Task: estimate the PBEsol+DMFT result for Ba2ScFeO6 in P4/mmm (P4/mmm order with 67% unlike pairs).
Answer: largest local d moment surviving at long times in the paramagnet 3.037 Bohr magnetons and maximum instantaneous local moment of a d shell 3.287 Bohr magnetons

Q: What does HSE06 give for SrPb4Se4S in Immm, orthorhombic (-1% biaxial strain parallel to (100))?
A: The calculated direct gap Eg,dir is 1.315 eV, the strain energy is 1.904 meV atom⁻¹ and the avg. in-plane stress (+ = tension) is -1.014 GPa.

Q: What does PBEsol+DMFT give for Sc4RuCo in P4/mmm, tetragonal (+0.5% biaxial strain parallel to (001))?
A: The largest local d moment surviving at long times in the paramagnet is 0.450 Bohr magnetons, the maximum instantaneous local moment of a d shell is 1.454 Bohr magnetons and the effective mass enhancement is 1.352.

Q: What does MS-B86bl give for Fe4IrGa5 in P4/mmm, tetragonal (same cell size and shape as Fe4IrAl5)?
A: The density of electronic states g(E) within roughly 0.2 eV on either side of the Fermi level is 0.659 states/eV per atom, the near-EF spin polarization is -55.30 % and the maximum spin magnetic moment on a single atom is 1.001 Bohr magnetons.